Computed values

Ga DB backed by three N atoms near the interface of SiO2 with the polar faces of Al0.25Ga0.75N, 0.6 Å into the Al0.25Ga0.75N from interface 1, the metal face, (0001), of Al0.25Ga0.75N against SiO2, total charge 0, reaction: among the atoms of Ga-H + HF, a step that breaks Ga-H and F-H and forms Al-F and H-H
functional: RPBE
remark: one path at one site in one model; a more direct path may be much lower; an end point may not be fully relaxed; not checked against measurements
energy of the transition state relative to the neutral passivated site alone and HF in the gas: 0.15 eV